DFT results

Zr4MoN4 [I4/m]; SCAN; ΔH_f -1.63 eV/atom
NbVRu3Si2 [R3m], +3% biaxial strain in the (0001) plane; r²SCAN; out-of-plane strain ε_⊥ for the (0001) orientation -2.282 %
L12 Pt3Sn, strained +5.4% in shear between [110] and [001]; HISS; density of states within about 0.2 eV of the Fermi energy 0.224 states/eV per atom; average electron speed at the Fermi level 4.072 10⁵ m/s; strain energy E_s 14.16 meV/atom; τ_shear 5.142 GPa
Ti2SiGe [C2/m]; r²SCAN; density of states within about 0.2 eV of the Fermi energy 0.516 states/eV per atom